Formula; Symmetry; Case; Functional; Remark; Result
β-ZrF4(100) with one added ZrF4 unit; -; reaction Zr* + 4 F* + 3 Hacnac(g) → ZrF(acnac)3(g) + 3 HF(g) (acnac = 4-iminopent-2-en-2-olate) at the added Zr atom (originally bonded to 6 F), cell area 1.54 nm²; RPBE//r2SCAN+rVV10; r2SCAN+rVV10 missed its lab check on which materials etch; energy of the overall reaction per atom removed 1.46 eV
a-In-Zn-O (cation ratio In:Zn = 1:2); -; "Zn atom (bonded to 4 O and 1 H; to 4 O without the defect; 2.12 Å from the defect) at interstitial H (charge -1; as H on metal; nearest metals Zn at 1.6 Å, In at 1.9 Å, Zn at 2.1 Å, Zn at 2.6 Å and Zn at 3.2 Å)"; HSE06 on r2SCAN geometries; "such values missed their lab check; a learned potential made the glass; usually not the lowest form at this charge"; C_Q(⁶⁷Zn) -20.7 MHz
SiO2(101) surface in the α-cristobalite phase with a silanol number of 4.9 OH/nm² (single silanols); -; "etch step (*O)SnF3 + HF(g) → *OH + SnF4(g) (HF breaking the last Sn-O back bond; once the site has reacted with 2 HF; Sn in place of the reacting Si atom; the site also has a dative bond to *OH), in-plane cell area of 1.63 nm²"; RPBE//r2SCAN+rVV10; not checked against measurements; "E_ads = E(surface + reactant) − E(surface) − E(reactant) -0.38 eV; reaction energy from separated reactants to separated products -0.11 eV; ΔE_r for the most favorable site identified (isolated reactants → isolated products) -0.19 eV; energy change on forming the adsorbed products from the separated reactants 0.11 eV; energy required to desorb the volatile reaction product -0.23 eV"
disilicon dinitride oxide; Cmc21; Ni substituting for Si, net magnetization 4 μB (q = 0), 3 μB (q = -1); HISS; "the spin is unsure; such values missed their lab check"; "relaxation energy in charge state 0, from the equilibrium geometry of charge state -1 0.90 eV; S_HR in charge state 0, from the geometry of charge state -1 13; 1D effective phonon energy ħΩ, charge 0, 0/-1 CCD 58 meV; relaxation energy in charge state -1, from the equilibrium geometry of charge state 0 1.00 eV; S_HR in charge state -1, from the geometry of charge state 0 13; 1D effective phonon energy ħΩ, charge -1, 0/-1 CCD 65 meV"
reaction NiCp(NO)* → Ni(Cp)* + NO* on Ni-terminated δ-Ni2Si(100) (axes b < a < c) precovered with 2.9 N(CH3)2 per nm²; -; A = 1.05 nm²; optB88-vdW//rev-vdW-DF2; "the same calculation in rev-vdW-DF2 missed its lab check on clean surfaces' barriers; the barrier may be too high, as the path starts above the reactants' lowest state; the layer rearranges into a higher form than its reference, and a lower one may exist"; "saddle-point energy with respect to the gaseous reactant -1.44 eV; transition-state destabilization relative to the clean surface, both energies referenced to the gas (positive = less stable) 0.83 eV"
CH3CH(CH3)NCHCH3 adsorbed on Co/Si-terminated CoSi2(110); -; -; optB88-vdW//rev-vdW-DF2; the same calculation in rev-vdW-DF2 missed its lab check on binding energies; "G_ads (harmonic), 10 Pa, 200 °C -0.38 eV; G_ads (harmonic), 10 Pa, 300 °C -0.09 eV; G_ads (harmonic), 10 Pa, 400 °C 0.20 eV"
adsorbed Si2Cl6 → adsorbed SiCl2SiCl3 + adsorbed Cl on Co/Si-terminated CoSi(100) bearing 2.6 Me-amd ligands per nm²; -; 1.56 nm² cell, Me-amd: N,N'-dimethylacetamidinate; optB88-vdW//rev-vdW-DF2; "the same calculation in rev-vdW-DF2 missed its lab check on clean surfaces' barriers; the saddle has no imaginary mode on a rigid slab; the clean surface's cell may differ in width"; transition-state destabilization relative to the clean surface, both energies referenced to the gas (positive = less stable) 0.25 eV
gaseous SeI; -; name: selenium monoiodide; G0W0@ωB97X-D3(BJ)//ωB97X-D3(BJ); not checked against measurements; "electron binding energy of occupied level 7, numbered downward from the highest with degenerate levels taken together 12.4 eV; electron binding energy of occupied level 8, numbered downward from the highest with degenerate levels taken together 12.7 eV; electron binding energy of occupied level 9, numbered downward from the highest with degenerate levels taken together 19.6 eV; electron binding energy of occupied level 10, numbered downward from the highest with degenerate levels taken together 20.4 eV; electron binding energy of occupied level 11, numbered downward from the highest with degenerate levels taken together 23.1 eV; electron binding energy of occupied level 12, numbered downward from the highest with degenerate levels taken together 23.6 eV"
dissociation of adsorbed CH2NH into adsorbed CH2 and NH on Al/Cu-terminated η2-CuAl(001) (axis setting b < c < a); -; -; RPBE//rev-vdW-DF2; not checked against measurements; reaction energy E_rxn, non-interacting separate adsorbates 0.07 eV
a-In-Ga-O (cation ratio In:Ga = 1:2); -; Ga atom (bonded to 5 O at 1.84 to 2.07 Å), pristine structure from quench run 5; HSE06 on r2SCAN geometries; "such values missed their lab check; a learned potential made the glass; the sign means little, as η is near 1"; ⁷¹Ga quadrupolar coupling constant C_Q -15.8 MHz
HfO2, tetragonal, S.G. P42/nmc, cation sites 3.12% Y and 3.12% P; -; no applied stress, one SQS realization with cell contents Hf30YPO64; HSE06 on r2SCAN+rVV10 geometries; not checked against measurements; "ΔE_HOMO relative to the polar Pca2_1 phase, aligned at the anions -0.26 eV; ΔE_CBM vs polar Pca21 phase (anion alignment) 0.11 eV"
β-Si3N4(0001) termination carrying 6.0 NH2 + 6.0 NH per nm²; -; "C atom (in C8H21N3Ta; bonded to 2 H, N and C; one of 2 alike) of the adsorbed product of the step N-Ta(NtBu)(NEt2)2* + NH3 → N-Ta(NtBu)(NH2)(NEt2)* + HNEt2 (earlier: Ta(NtBu)(NEt2)3 binds at N-H and loses NEt2 as HNEt2), surface coverage 0.67 nm⁻²"; r2SCAN ΔSCF on r2SCAN+rVV10 geometries; "not checked against measurements; the product may have lower forms"; "core-level C 1s binding-energy shift (relative to C bonded to 2 H, N and C in gaseous Ta(NtBu)(NEt2)3, a mean over 6 such atoms) -0.72 eV; initial-state part of the C 1s shift (relative to C bonded to 2 H, N and C in gaseous Ta(NtBu)(NEt2)3, a mean over 6 such atoms) -0.06 eV; final-state (screening) part of the C 1s shift (relative to C bonded to 2 H, N and C in gaseous Ta(NtBu)(NEt2)3, a mean over 6 such atoms) -0.66 eV"